DFT results

We ran r2SCAN+rVV10 on GaGeTe in #12 (under uniaxial strain of +2.25% in the [100] direction) and found that its lowest q = 0 optical phonon frequency ν$_{opt}$ (minus sign if imaginary) is 40.95 1/cm.
When Co$_{7}$Cu in #225 is calculated with MACE-MPA-0 (machine-learned potential), the lowest q = 0 optical phonon frequency ν$_{opt}$ (minus sign if imaginary) is 101.2 1/cm.
When SiS$_{2}$ in #182 is calculated with GGA-PBEsol, the lowest q = 0 optical phonon frequency ν$_{opt}$ (minus sign if imaginary) is -168.9 1/cm, the average electronic part of the relative permittivity is 5.420, the long-wavelength refractive index n$_{∞}$ averaged over polarisation directions is 2.328 and the Δn (n$_{e}$ − n$_{o}$) is 0.161.
We ran HSE06 hybrid DFT on CsRb$_{2}$KH$_{4}$ in #123 (biaxial ε$_{∥}$ = -1.5%, (001) plane) and found that its lowest q = 0 optical phonon frequency ν$_{opt}$ (minus sign if imaginary) is 43.83 1/cm.
We ran MACE-MPA-0 (machine-learned potential) on TaMo$_{5}$Ir$_{2}$ in #115 and found that its lowest q = 0 optical phonon frequency ν$_{opt}$ (minus sign if imaginary) is 49.85 1/cm.
When Li2CdI4 in P-42m (+2.4% biaxial strain in the (001) plane, other dimensions held) is calculated with GGA-PBEsol, the lowest q = 0 optical phonon frequency ν$_{opt}$ (minus sign if imaginary) is 36.23 1/cm, the average electronic part of the relative permittivity is 3.716, the long-wavelength refractive index n$_{∞}$ averaged over polarisation directions is 1.928 and the Δn (n$_{e}$ − n$_{o}$) is 0.005.
We ran r2SCAN meta-GGA on Pb3HgS2Te2 in P3m1 and found that its lowest q = 0 optical phonon frequency ν$_{opt}$ (minus sign if imaginary) is 16.03 1/cm.
When La$_{2}$AlSbTe$_{6}$ in #8 is calculated with r2SCAN+D3(BJ), the lowest q = 0 optical phonon frequency ν$_{opt}$ (minus sign if imaginary) is -50.58 1/cm.
When RbYSeTe in #160 is calculated with SevenNet-0 (machine-learned potential), the lowest q = 0 optical phonon frequency ν$_{opt}$ (minus sign if imaginary) is 54.09 1/cm.
We ran SevenNet-0 (machine-learned potential) on VIrNi in #194 and found that its lowest q = 0 optical phonon frequency ν$_{opt}$ (minus sign if imaginary) is 50.36 1/cm.
We ran HISS on BaZnAl$_{3}$ in #107 and found that its lowest q = 0 optical phonon frequency ν$_{opt}$ (minus sign if imaginary) is 108.4 1/cm.
When AgCuAl in #187 is calculated with SevenNet-0 (machine-learned potential), the lowest q = 0 optical phonon frequency ν$_{opt}$ (minus sign if imaginary) is 22.90 1/cm.